Q: What does DD-PBE0 on HSE06 geometries give for the complex formed by a Fe-on-Ga substitution and the Be interstitial (Fe$_\text{Ga}$–Be$_\text{i}$) in GaN (charge +1, spin 2, about Cs symmetry, nucleus: Ga with 4 N at 1.92 to 1.96 Å, 2.98 Å from the atom with the most spin, mean of 2 alike)?
A: The ⁶⁹Ga nuclear quadrupole coupling eQV_zz/h is 6.25 MHz and the site spin magnetisation (Voronoi-cell integration) is 0.010 electrons.